Simulation summary

| formula | space group | system | method | result | experiment |
|---|---|---|---|---|---|
| Lu2Co4B4C2H | Amm2, no. 38 | NSP calculation | DFT (r2SCAN) | calculated density 8.71 g/cm³; E_coh per atom 5.74 eV/atom; total DOS at the Fermi energy 0.416 per eV per atom | - |
| Ni2La2I | P63/mmc, no. 194 | - | r²SCAN+rVV10 | calculated density 6.77 g/cm³; signed distance to the hull of all other phases (positive above) -61 meV per atom; E_coh per atom 4.72 eV/atom; total DOS at the Fermi energy 0.84 per eV per atom | - |
| AlBe4Ni | P63mc, no. 186 | - | DFT (r2SCAN) | calculated density 3.73 g/cm³; signed distance to the hull of all other phases (positive above) 25 meV per atom; E_coh per atom 4.19 eV/atom; total DOS at the Fermi energy 0.25 per eV per atom | - |
| GaZnNb | I41/amd, no. 141 | - | DFT-PBE | calculated density 7.94 g/cm³; signed distance to the hull of all other phases (positive above) 11 meV per atom; E_coh per atom 3.82 eV/atom; total DOS at the Fermi energy 0.36 per eV per atom | - |
| TiLi2Cl6 | C2/m, no. 12 | - | vdW-DF-cx | calculated density 2.36 g/cm³ | - |
| Ba2AgAu | Amm2 | - | DFT (r2SCAN) | calculated density 6.89 g/cm³; E_coh per atom 3.12 eV/atom; total DOS at the Fermi energy 0.726 per eV per atom | - |
| Ni2Tb5Sb | I4/mcm, no. 140 | - | DFT (r2SCAN) | calculated density 8.83 g/cm³; signed distance to the hull of all other phases (positive above) 13 meV per atom; total DOS at the Fermi energy 0.77 per eV per atom | - |
| Mg3La2Li | P4332, no. 212 | - | DFT (r2SCAN) | calculated density 3.55 g/cm³; signed distance to the hull of all other phases (positive above) 24 meV per atom; E_coh per atom 2.52 eV/atom; total DOS at the Fermi energy 0.74 per eV per atom | - |
| Pt2AuBi6 | Cm | - | r²SCAN+rVV10 | calculated density 12.93 g/cm³; signed distance to the hull of all other phases (positive above) 53 meV per atom; E_coh per atom 3.61 eV/atom; total DOS at the Fermi energy 0.44 per eV per atom | - |
| Sm2O2Te | I4/mmm, no. 139 | - | DFT (r2SCAN) | calculated density 7.46 g/cm³; signed distance to the hull of all other phases (positive above) -159 meV per atom | - |
| BiCl3 | Pnma | - | r²SCAN+rVV10 | calculated density 5.04 g/cm³; E_coh per atom 2.84 eV/atom | BiCl3 (Pna21): density 4.75 g/cm³ (given as specific gravity); BiCl3 (phase not stated): cohesive energy 2.47 eV per atom (heats of formation) |
| GdFeO3-type PaNaO3 | - | - | DFT (r2SCAN) | calculated density 6.92 g/cm³; signed distance to the hull of all other phases (positive above) 9 meV per atom; E_coh per atom 6.50 eV/atom | - |
| Bi2Ba4Sb2O11 | Pm, no. 6 | - | DFT (r2SCAN) | calculated density 7.33 g/cm³; signed distance to the hull of all other phases (positive above) 64 meV per atom; E_coh per atom 4.74 eV/atom | - |
| BiNaO2 | C2/c, no. 15 | - | r²SCAN+rVV10 | calculated density 7.25 g/cm³; signed distance to the hull of all other phases (positive above) -34 meV per atom; E_coh per atom 3.87 eV/atom | - |
| La16Cu15HgO15S16F | I-4 | - | hybrid DFT (HSE06) | calculated density 6.22 g/cm³ | - |
| InScO3 | R-3, no. 148 | - | DFT (r2SCAN) | calculated density 5.65 g/cm³; E_coh per atom 5.81 eV/atom | - |